First-principles data

With PET-OMAD-S (machine-learned potential), we obtain for CdGaSbSe in R3m (biaxial ε∥ = -3%, (0001) plane) an energy relative to the unstrained structure of 15.72 meV per atom and a mean in-plane normal stress in the tension-positive convention of -3.071 GPa.
With PET-MAD-S 1.6 (machine-learned potential), we obtain for AsBi₂In₄P in I4̄ (biaxial ε∥ = -0.75%, (001) plane) an energy relative to the unstrained structure of 0.702 meV per atom and a mean in-plane normal stress in the tension-positive convention of -0.471 GPa.
With PET-MAD-S 1.6 (machine-learned potential), we obtain for beta-gallium sesquioxide (-2.4% axial strain in the [100] direction) an energy relative to the unstrained structure of 3.275 meV per atom and an applied uniaxial stress (σ > 0 for tension) of -4.078 GPa.
Calculations on AgCuAl2Te4 in I-4 (+3% biaxial strain in the (100) plane, other dimensions held) with DFT-r2SCAN yield an energy relative to the unstrained structure of 17.09 meV per atom and a mean in-plane normal stress in the tension-positive convention of 2.939 GPa.
With PET-OMat-S (machine-learned potential), we obtain for AlZn₃ in R3̄m (biaxial ε∥ = -1.5%, (0001) plane) an energy relative to the unstrained structure of 0.620 meV per atom and a mean in-plane normal stress in the tension-positive convention of -0.001 GPa.
With N12, we obtain for AgCuIn₂Te₄ in I4̄2m (biaxial ε∥ = +2%, (001) plane) an energy relative to the unstrained structure of 3.530 meV per atom and a mean in-plane normal stress in the tension-positive convention of 0.928 GPa.
With DFT-r2SCAN, we obtain for Hg₅SSeTe₃ in R3m (-1% axial strain in the [0001] direction) an energy relative to the unstrained structure of 0.543 meV per atom and an applied uniaxial stress (σ > 0 for tension) of -0.525 GPa.
With vdW-DF3-opt1, we obtain for monoclinic indium orthotantalate (biaxial ε∥ = +1%, (001) plane) an energy relative to the unstrained structure of 1.835 meV per atom and a mean in-plane normal stress in the tension-positive convention of 2.777 GPa.
Calculations on strontium tin oxide (SrSnO₃) in Imma ([010]–[100] shear strain: +1.5%) with DFT-PBEsol yield an energy relative to the unstrained structure of 0.466 meV per atom and a shearing stress (τ) of 0.764 GPa.
Calculations on AgSSeY in Cmm2 (uniaxial strain ∥ [010]: +2.25%, transverse dimensions constant) with PET-OMat-S (machine-learned potential) yield an energy relative to the unstrained structure of 3.754 meV per atom and an applied uniaxial stress (σ > 0 for tension) of 2.215 GPa.
Calculations on AlO₄W in C2/m (biaxial ε∥ = +2%, (001) plane) with DFT-PBEsol yield an energy relative to the unstrained structure of 9.923 meV per atom and a mean in-plane normal stress in the tension-positive convention of 7.961 GPa.
With PET-OMAD-S (machine-learned potential), we obtain for HfP₂V₃ in I4mm ((110) biaxial strain, ε∥ = +1.5%, ε⊥ = 0) an energy relative to the unstrained structure of 8.611 meV per atom and a mean in-plane normal stress in the tension-positive convention of 6.568 GPa.
Calculations on B₂NP in P4̄m2 ((110) biaxial strain, ε∥ = +2.4%, ε⊥ = 0) with GFN1-xTB (tight binding) yield an energy relative to the unstrained structure of 17.50 meV per atom and a mean in-plane normal stress in the tension-positive convention of 12.66 GPa.
With rVV10, we obtain for α-germanium(II) selenide (biaxial ε∥ = -0.5%, (001) plane) an energy relative to the unstrained structure of 0.146 meV per atom and a mean in-plane normal stress in the tension-positive convention of -0.188 GPa.
Calculations on AlN₃Sc₂ in C2/m ([010]–[100] shear strain: +0.75%) with DFT-r2SCAN yield an energy relative to the unstrained structure of 0.257 meV per atom and a shearing stress (τ) of 1.052 GPa.
Calculations on F₆RbTc in Fm3̄m ((110) biaxial strain, ε∥ = +3%, ε⊥ = 0) with BEEF-vdW yield an energy relative to the unstrained structure of 2.126 meV per atom and a mean in-plane normal stress in the tension-positive convention of 0.682 GPa.